DFT results

* gaseous GeHMe3⁺, doublet, cation of: trimethylgermane: ωB97X-D3(BJ) zero-point energy 3.128 eV
* gaseous Ru(cod), name: (1,5-cyclooctadiene)ruthenium: ωB97X-D3(BJ) zero-point energy 4.981 eV
* gaseous CH2, name: methylene: ωB97X-D3(BJ) zero-point energy 0.471 eV
* gaseous MoCl4(NEt2)⁻, triplet, anion of: tetrachloro(diethylamido)molybdenum: ωB97X-D3(BJ) zero-point energy 3.961 eV